At the DFT (PBE) level, LaTaSiO<sub>6</sub> in P1 (no spin) shows a calculated density of 6.07 g/cm³ and a cohesive energy of 7.03 eV/atom.

At the r²SCAN+rVV10 level, CrVO2F4 in P1 shows a calculated density of 3.86 g/cm³, a ΔE vs. competing phases of 2 meV atom⁻¹ and a cohesive energy of 5.14 eV/atom.